Computed values

When RbEuGdF6 [P-6] is calculated with PBE, the heat of formation is -3.67 eV per atom. When KInP [C2/m] is calculated with r2SCAN+rVV10, the V/N is 26.6 Å³/atom. We ran r2SCAN+U on CsF4Mn [P1, no. 1] and found that its heat of formation is -2.95 eV per atom. When MgS3TeZn3 [Cm, no. 8] is calculated with r2SCAN+rVV10, the net magnetic moment μ is 0.00 μB per atom.